Mo (#229), cleavage along a (100) plane doped with Ge at Mo sites, 1 Ge per 4 primitive in-plane unit cells (planar density 2.52 × 10¹⁴ cm⁻²), electrically neutral cell, fracture plane between layers initially 1.58 Å apart | PBEsol on rescaled r2SCAN geometries (remark: not checked against measurements; may be of another magnetic state) | change in the work of rigid separation from the pure host value, per germanium atom -2.09 eV | ideal cleavage strength (rigid separation, estimated at the opening where the r2SCAN stress peaks) 39.1 GPa | relative change in peak traction compared with the pure crystal, estimated at the r2SCAN peak opening -7.3 %
Ru (#194), cleavage along a (0001) plane doped with Ge at Ru sites, 1 Ge per 4 primitive in-plane unit cells (planar density 3.95 × 10¹⁴ cm⁻²), electrically neutral cell, fracture plane between layers initially 2.13 Å apart | RPBE on rescaled r2SCAN geometries (remark: not checked against measurements; may be of another magnetic state) | change in the work of rigid separation from the pure host value, per germanium atom -1.49 eV | ideal cleavage strength (rigid separation, estimated at the opening where the r2SCAN stress peaks) 29.6 GPa | relative change in peak traction compared with the pure crystal, estimated at the r2SCAN peak opening -15.1 %